[transition-state theory on optB88-vdW//r2SCAN+rVV10 (no better than guessing on published processes)] amorphous MoO3 with 4.1 OH per nm² (a model of molybdenum's native oxide) versus amorphous SiO2 with 4.1 OH per nm², initial uptake of HfCl4 after the inhibitor butanethiol (100 Pa; a layer with a one-molecule gap in each cell wherever it stays), precursor at 10 Pa (remark: r2SCAN+rVV10 missed its lab check on sticking probabilities; first steps on ideal surfaces, not a film's selectivity; one patch of a glass that a learned potential made; the slab has a lower form; this approach missed its lab check on selectivity): log10(rate on oxidised Mo / rate on SiO2) at 150 °C = 0.0, log10(rate on oxidised Mo / rate on SiO2) at 250 °C = 0.0, log10(rate on oxidised Mo / rate on SiO2) at 350 °C = 0.0